## Au5CuMg6 (Cmmm)
r2SCAN meta-GGA results
states at the Fermi level per eV per atom of its element (Cu 3d): 0.054
states at the Fermi level per eV per atom of its element (Au 5d): 0.044

## Ce2HfN4Np (P2/m)
HSE06 hybrid DFT results
calculated band gap: 0.0 eV

## GeLa2S (I4_1/amd)
r2SCAN+rVV10 results
mean Bader basin volume (La): 23.4 Å³
mean Bader basin volume (Ge): 35.5 Å³
mean Bader basin volume (S): 29.9 Å³

## Ba2Ga3Sn (Pmm2)
r2SCAN meta-GGA results
shear modulus: 33.4 GPa
Young's modulus: 79.2 GPa
Poisson ratio: 0.18
density: 5.49 g/cm³
hydrostatic bulk modulus: 41.3 GPa
universal anisotropy index: 0.16